Computed values

DFT-PBEsol predicts that PbPdSe2O6 (C2/c) has a hole effective mass m<sub>h</sub>* harmonically averaged over directions of 1.423 m_0.
hybrid DFT (HSE06) gives TiSn<sub>3</sub>S<sub>7</sub>Se (R3m) (+2% [0001] uniaxial strain, lateral dimensions fixed) a mean nearest-neighbour distance of 2.517 Å, a min. Sn–1NN distance of 2.562 Å and a first-shell Sn bond distance (max.) of 2.669 Å.